InGeO3 (space group P-31m), (10-10) surface, 13.9 Å film / HSE06 / calculated smallest direct gap: 2.532 eV